## Co2Ag3Cu (P2/m), +1.5% shear strain between [100] and [010]
PET-OMat-S (machine-learned potential) results
ΔE vs. the undeformed cell: 0.409 meV atom⁻¹
shear stress: 0.587 GPa